Ag2GeMgO4 [I-4, No. 82], substitutional aluminum impurity at the germanium site (Al_Ge) | r2SCAN with HSE06 band edges | zero-phonon transition energy for hole capture by the q = -1 defect 1.21 eV | Franck-Condon shift d_FC for capture of a hole by a center of charge -1 0.28 eV | peak emission energy E_em for hole capture at charge -1 (if radiative) 0.93 eV | luminescence band width at room temperature for capture of a hole by the defect with charge -1 0.28 eV
Cu2S2Se2SiZn [C2, No. 5], substitutional cobalt impurity at the zinc site (Co_Zn) | r2SCAN with HSE06 band edges (remark: further charges may be stable) | unpaired electron number in the q = 0 state 3 | unpaired electron number in the q = -1 state 2